Within LDA, a hexagonal ZrNi2Sn(10-10) slab in P6_3/mmc (11.0 Å slab) is found to have a computed electronic band gap of 0.00 eV. When bulk ZrNi2Sn (Heusler, Fm-3m) is measured, the band gap is 0 eV (a metal, no gap).